Calculations on SnW2O8 in P2/c, #13 with r2SCAN shifted to the HSE06 gap yield an index of refraction for b-polarized light (589 nm) of 2.16, a refractive index at 589 nm approximately along c* of 2.22 and a principal refractive index at 589 nm (3° from a) of 2.22. Calculations on RbLiBe2Br6 in R-3, #148 with r2SCAN+rVV10 shifted to the HSE06 gap yield a n⊥c (λ = 589 nm) of 1.74 and a refractive index n in the crystallographic c direction at λ = 589 nm of 1.64. Calculations on Ba3Fe10SnO20 in C2/m, #12 with r2SCAN+U shifted to the HSE06 gap yield a principal refractive index at 589 nm (24° from a) of 2.06, an index of refraction for b-polarized light (589 nm) of 2.06 and a refractive index at 589 nm at 42° to the c axis of 2.09. With r2SCAN shifted to the HSE06 gap, we obtain for KNaWO2F4 in P4/nmm, #129 a n⊥c (λ = 589 nm) of 1.50 and a refractive index n in the crystallographic c direction at λ = 589 nm of 1.87. With r2SCAN shifted to the HSE06 gap, we obtain for hafnia in Pbcn, #60 a refractive index na at 589 nm of 2.02, an index of refraction for b-polarized light (589 nm) of 2.04 and a refractive index n in the crystallographic c direction at λ = 589 nm of 2.09. In the lab, HfO2 (phase not stated) shows a refractive index of 1.95 (infrared). Calculations on PbBiInCl6 in P-31c, #163 with r2SCAN shifted to the HSE06 gap+SOC yield a n⊥c (λ = 589 nm) of 2.33 and a refractive index n in the crystallographic c direction at λ = 589 nm of 2.36. Calculations on AuInSe2 in I-42m, #121 with r2SCAN+rVV10 shifted to the HSE06 gap yield a n⊥c (λ = 589 nm) of 2.92 and a refractive index n in the crystallographic c direction at λ = 589 nm of 2.89. With r2SCAN shifted to the HSE06 gap, we obtain for Lu2(CN2)3 in R32 a n⊥c (λ = 589 nm) of 1.74 and a refractive index n in the crystallographic c direction at λ = 589 nm of 2.39.